Calculated properties

Compound	System	Functional	Remark	O K-edge absorption threshold (taken at a cross-section of 0.25 Mb) [eV]	Intensity-weighted mean energy of the O K-edge absorption (528–548 eV) [eV]	Oxygen K-shell absorption peak energy E_p (only peak) [eV]
amorphous InGaZnO4	O atom (of a hydroxyl; neighbours Ga at 1.87 Å (which has 4 O), Zn at 2.09 Å (4 O), Zn at 2.09 Å (4 O); H at 1.000 Å; 1.0 Å from the defect) at interstitial H (charge +1; as a hydroxyl; nearest metals Ga at 2.5 Å, Zn at 2.5 Å, Zn at 2.5 Å, Zn at 2.6 Å and Ga at 3.0 Å), 1 eV broadening, energy scale calibrated to ZnO's measured peak	r2SCAN with a full core hole	such values missed their lab check; a learned potential made the glass	534.36	539.65	539.4